AgKSe (P4/nmm, tetragonal), (100) slab, 17.8 Å film by HSEsol -> theoretical energy band gap 1.28 eV
Bi4Ca4O8IBr3 (Cm, monoclinic) by HSE06 -> theoretical energy band gap 4.16 eV
Ga3InPAs3 (P1, triclinic), (010) slab, 6.0 Å film by optPBE-vdW -> theoretical energy band gap 0.42 eV
RhPdNiAl (F-43m), (110) surface, 6.3 Å film by PBEsol -> theoretical energy band gap 0.00 eV
In4CuAg2 (C2/m, monoclinic), (110) slab, 12.2 Å film by r2SCAN+SOC -> theoretical energy band gap 0.00 eV
orthorhombic perovskite HfBaS3, (001) slab, 6.9 Å film by HSE06 (remark: doubtful: the cells may differ in a second way, such as a distortion that only some of them made, so their differences needn't come from the stated change) -> theoretical energy band gap 2.75 eV
ScHfAu4, (010) film, about 9 Å thick ({100} on the underlying tetragonal axes), with Ag for the outermost Au by r2SCAN -> theoretical energy band gap 0.00 eV
Nb2V3Ta9 (P1, triclinic) by HSE06 -> theoretical energy band gap 0.00 eV
Zn5Au (P21/m, monoclinic), (001) slab, 11.3 Å film by r2SCAN -> theoretical energy band gap 0.00 eV
Rh3W (Pmmn, orthorhombic), (001) slab, 4.7 Å film by r2SCAN+D3(BJ)+SOC -> theoretical energy band gap 0.00 eV
Rh2Ta (Cmmm, orthorhombic), (010) slab, 11.9 Å film by optB88-vdW -> theoretical energy band gap 0.00 eV
Ga2InBP4 (Pm, monoclinic) by HSE06 -> theoretical energy band gap 1.44 eV